According to PBEsol, Sr6TeS4Se (space group C2/m) has an E_form of -2.07 eV/atom.
According to r²SCAN+SOC, intermetallic Ta5Ru (space group P4/mmm) (remark: doubtful: it includes the strain energy of another functional's geometry) has an E_form of -0.21 eV/atom.
At the PBEsol level, Ni3B (nickel boride) (space group Cmcm) shows an E_form of -0.27 eV/atom. When Ni3B (orthorhombic, Pnma) is measured, the formation enthalpy is -88.9 kJ/mol (298 K).
According to N12, Na3PS4 (space group Pmn21) has an E_form of -0.79 eV/atom.
At the r2SCAN level, Na2Li2TaNb3Te8 (space group Cm) shows an E_form of -0.74 eV/atom.
According to BEEF-vdW, ordered CoGe0.2Si0.8 (space group P4/m) (remark: doubtful: it includes the strain energy of another functional's geometry) has an E_form of -0.28 eV/atom.
At the HSE06 level, intermetallic Fe3Ir (space group Pmmn) (remark: doubtful: it includes the strain energy of another functional's geometry) shows an E_form of 0.33 eV/atom.
At the BEEF-vdW level, PdZn8 (space group I4/mmm) (remark: doubtful: it includes the strain energy of another functional's geometry) shows an E_form of -0.09 eV/atom.
At the LDA level, Y3Sc3AsS5 (space group Cm) (remark: doubtful: it includes the strain energy of another functional's geometry) shows an E_form of -2.06 eV/atom.
At the OFR2 level, Cu3BiSe4 (copper bismuth selenide) (space group Pmn21) (remark: doubtful: it includes the strain energy of another functional's geometry) shows an E_form of -0.19 eV/atom.
At the r2SCAN level, Mg2Cd2Zn4Te5Se3 (space group Pm) shows an E_form of -0.76 eV/atom.
According to WC, Cu2HgGeTe2S2 (space group Fmm2) has an E_form of -0.14 eV/atom.
According to HSE06, Cd2HgZn2S5 (space group Cm) has an E_form of -0.74 eV/atom.
At the r2SCAN level, intermetallic CaNiGa2 (space group Cmcm) shows an E_form of -0.53 eV/atom.
At the r²SCAN+D3(BJ)+SOC level, Ba2Sr7 (space group P-3m1) (remark: doubtful: it includes the strain energy of another functional's geometry) shows an E_form of 0.01 eV/atom.
At the HSE06 level, ScHf2NiCu2Al3 (space group Amm2) (remark: doubtful: it includes the strain energy of another functional's geometry) shows an E_form of -0.52 eV/atom.
At the r2SCAN level, Rb2TeSeS4 (space group P1) shows an E_form of -0.62 eV/atom.
According to LDA, V3GaN (vanadium gallium nitride) (space group Cmcm) (remark: doubtful: it includes the strain energy of another functional's geometry) has an E_form of -0.97 eV/atom.
According to HSE06, intermetallic W5Mo (space group P4/mmm) (remark: doubtful: it includes the strain energy of another functional's geometry) has an E_form of 0.00 eV/atom.
At the r²SCAN+D3(BJ) level, Ca4YSe5 (calcium yttrium selenide) (space group I4/mmm) (remark: doubtful: it includes the strain energy of another functional's geometry) shows an E_form of -2.30 eV/atom.
At the r2SCAN level, Mg2Pd2Pt4B (space group I4/mmm) shows an E_form of -0.69 eV/atom.
According to AM05, Bi2SiO5 (space group Cmc21) (remark: doubtful: it includes the strain energy of another functional's geometry) has an E_form of -1.77 eV/atom.
At the PET-OMat-S (machine-learned potential) level, La2Cu4AsP2 (space group C2221) shows an E_form of -0.69 eV/atom.
At the HSE06 level, Sr4P2ClBr (space group P2/m) shows an E_form of -1.76 eV/atom.